Calculated properties

crystal	space group	case	functional	result
Cd₂GeO₄	I4̄2m, no. 121	-	AM05	C13 54.72 GPa; C33 50.89 GPa; C44 18.50 GPa; νH 0.388; longitudinal sound speed in the polycrystalline material 3.841 km/s; transverse acoustic velocity vT in polycrystalline form 1.641 km/s
Ca2AuAs	Fm-3m	-	WC	mean atomic volume 22.9 Å³/atom
TaNb2W2Ru	Cmmm	-	DFT-HSE06	mean atomic volume 16.3 Å³/atom
YAlSe₃	R3m, no. 160	in the unit cell of BiAlSe₃	TASK	calculated band gap 2.60 eV